Simulation summary

ordered PdSe0.25S1.75 [R3] was studied in TPSS (remark: doubtful: it includes the strain energy of another functional's geometry), where its enthalpy of mixing ΔH_mix from the Pa-3 end members PdSe2 and PdS2 equals 8.713 meV/atom.